| formula | symmetry | functional | result |
|---|---|---|---|
| AsPS3 | #46 | HSE06 | computed Eg (direct) 2.44 eV; computed band gap with SOC 2.40 eV |
| F2Ra2Te | #139 | HSE06 | computed Eg (direct) 3.39 eV; computed band gap with SOC 3.06 eV; computed lowest direct energy gap with spin–orbit effects 3.06 eV |
| CeCs2Na2Se4 | #12 | HSE06 | computed Eg (direct) 1.96 eV; computed band gap with SOC 1.59 eV; computed lowest direct energy gap with spin–orbit effects 1.80 eV |
| KV2AsO8 | C2/m | HSE06 | computed Eg (direct) 4.40 eV; computed band gap with SOC 4.06 eV |
| calcium selenite | #4 | HSE06 | computed Eg (direct) 5.67 eV; computed band gap with SOC 5.52 eV |
| GeMg8Sn3 | #221 | HSE06 | computed Eg (direct) 0.37 eV; computed band gap with SOC 0.22 eV; computed lowest direct energy gap with spin–orbit effects 0.22 eV |
| magnesium thiogallate | #82 | HSE06 | computed Eg (direct) 3.91 eV; computed band gap with SOC 3.90 eV |
| C8H8Ag2N4O5S | #2 | r²SCAN+rVV10 | computed Eg (direct) 1.36 eV |